First-principles data

Q: What does DFT (r2SCAN) give for Ba2UO2(PO4)2 (P-1)?
A: The barium 5p occupation number per atom is 5.9, the mean energy of the filled barium 5p states measured from the valence band edge is -10.12 eV, the uranium 6d occupation number per atom is 1.7, the mean energy of the filled uranium 6d states measured from the valence band edge is -3.51 eV, the uranium 5f occupation number per atom is 2.6 and the mean energy of the filled uranium 5f states measured from the valence band edge is -1.73 eV.

Task: estimate the DFT (r2SCAN) result for potassium fluorohafnate (K₂HfF₆) (Fm-3m, No. 225).
Answer: EFG tensor eigenvalue Vzz for K 0.00 ×10²¹ V/m², EFG tensor eigenvalue Vzz for Hf 0.00 ×10²¹ V/m², EFG tensor eigenvalue Vzz for F 0.59 ×10²¹ V/m² and fluorine electric field gradient (EFG) asymmetry parameter 0.00

Task: estimate the r²SCAN+rVV10 result for Ag₂InGaTe₂Se₂ (C2, No. 5).
Answer: abs(CQ) for Ga 1.53 MHz, highest-frequency Ga NQR line 0.839 MHz, EFG tensor eigenvalue Vzz for Te -25.3 ×10²¹ V/m², tellurium electric field gradient (EFG) asymmetry parameter 0.90, EFG tensor eigenvalue Vzz for Se -18.8 ×10²¹ V/m² and selenium electric field gradient (EFG) asymmetry parameter 0.62

Q: What does DFT (r2SCAN) give for the 99Ru Mössbauer spectrum of La₈RuAg₂N (P-1, No. 2)?
A: The Ru Mössbauer shift δ (w.r.t. Ru metal) is 0.15 mm/s, the Mössbauer quadrupole coupling of ruthenium is -1.50 mm/s, the EFG tensor eigenvalue Vzz for Ru is -19.4 ×10²¹ V/m² and the ruthenium electric field gradient (EFG) asymmetry parameter is 0.46.